First-principles data

When BaTiSi3O9(0001) (P-6c2) covered by InGaSb2(100) (P-4m2) [zincblende (110)] is calculated with r²SCAN+rVV10, the minimum distance across the interface d_min is 1.83 Å and the interface dipole potential step ΔV is -0.141 eV.
We ran r²SCAN+rVV10 on InGaZnO4(11-20) (R3m) covered by ScSi(111) (Cmcm) and found that its minimum distance across the interface d_min is 1.73 Å and its interface dipole potential step ΔV is 0.136 eV.
When Fm-3m Cu(100) on Pm-3m Mg3NF3(100), fit 2 is calculated with r²SCAN+rVV10, the minimum distance across the interface d_min is 2.03 Å and the interface dipole potential step ΔV is 1.70 eV.
We ran r²SCAN+rVV10 on Si(111) (Fd-3m) covered by BaMg2P2(0001) (P-3m1) and found that its minimum distance across the interface d_min is 2.37 Å.
When GaN(10-10) (P6_3mc) covered by TaB(010) (Cmcm) is calculated with r²SCAN+rVV10, the minimum distance across the interface d_min is 2.09 Å and the interface dipole potential step ΔV is 0.136 eV.
When SiO2(10-10) (P3_221) covered by Sr3P2O8(01-12) (R-3m), lattice match 2 is calculated with r²SCAN+rVV10, the minimum distance across the interface d_min is 1.66 Å.
When BaHBr(001) (P4/nmm) covered by NdTe(100) (Fm-3m) is calculated with r²SCAN+rVV10, the minimum distance across the interface d_min is 3.10 Å and the interface dipole potential step ΔV is 0.197 eV.
We ran r²SCAN+rVV10 on ZrS2(0001) (P-3m1) covered by TaSi2(0001) (P6_422) and found that its minimum distance across the interface d_min is 2.37 Å and its interface dipole potential step ΔV is -1.02 eV.